Q: What does PBEsol on r2SCAN geometries give for interstitial B (1.2 Å outside the electrode's outer plane; nearest its centre are B at 0.0 Å, O at 1.4 Å and Mo at 2.2 Å) in a stack of Mo(110)/amorphous Al₂O₃/Mo(110) with an excess of 6.2 O atoms nm⁻² (remark: atoms' shifts narrowly missed their lab check; one small model of the interface; the stack has a lower, rebuilt form; includes a wider rearrangement of the stack; atoms move off their sites)?
A: The initial-state contribution to the defect-induced Al 2p binding-energy shift of an atom 3.5 Å from the defect's center is -0.05 eV and the initial-state contribution to the defect-induced Mo 3d binding-energy shift of an atom 3.5 Å from the defect's center is -0.09 eV.

Q: What does PBEsol on HSE06 geometries give for an O vacancy with added H and F (charge +2; 0.1 Å into the amorphous Al2O3 from the interface; nearest its centre are F at 0.6 Å, H at 1.4 Å and Al at 2.0 Å) in a stack of amorphous Al₂O₃ film on amorphous InGaZnO₄ (remark: atoms' shifts narrowly missed their lab check; one small model of the interface; includes a wider rearrangement of the stack)?
A: The initial-state contribution to the defect-induced Al 2p binding-energy shift of an atom 2.0 Å from the defect's center is 0.62 eV, the initial-state contribution to the defect-induced O 1s binding-energy shift of an atom 2.1 Å from the defect's center is 1.57 eV, the initial-state contribution to the defect-induced In 3d binding-energy shift of an atom 2.4 Å from the defect's center is 0.70 eV, the initial-state contribution to the defect-induced O 1s binding-energy shift of an atom 2.4 Å from the defect's center is 0.53 eV, the initial-state contribution to the defect-induced In 3d binding-energy shift of an atom 2.5 Å from the defect's center is 0.19 eV and the initial-state contribution to the defect-induced O 1s binding-energy shift of an atom 2.6 Å from the defect's center is 0.13 eV.